Computed values

an adatom of Cl on free-standing monolayer MoS2 (2H) under 4% biaxial tension; HSE (remark: not checked against measurements); formation energy when neutral (from Cl2 gas): 0.74 eV
Hf on Mo's site beside an adatom of H in free-standing monolayer 2H-MoTe2; HSE (remark: the same atoms are lower as another defect; a lower bound, as the guest's own compounds aren't counted; not checked against measurements); formation energy when neutral (Mo-rich, with Hf from hcp Hf and H from H2 gas): -0.23 eV; formation energy when neutral (Te-rich, with Hf from hcp Hf and H from H2 gas): -1.23 eV